First-principles data

[r2SCAN on r2SCAN+rVV10 geometries] hydroxylated (001) surface of monoclinic HfO2 with 7.6 bridging OH groups per nm², surface Hf atom (bonded to 6 O, and to O of the adsorbate; 1.1 Å below the adsorbate-free surface's top heavy atom) beside intact adsorbed RuO4, surface coverage 0.95 nm⁻²: ground-state partial charge on Hf from Bader analysis = 2.64 e, final-state partial charge on Hf from Bader analysis, including the charge of the core hole = 2.79 e